Formula & Space group & Theory & m_h (∥ ab) [m_e] & Hole eff. mass (c direction) [m_e] \\
\hline
trigonal ThLiCsF6 & P312, #149 & r²SCAN & 4.5 & 15 \\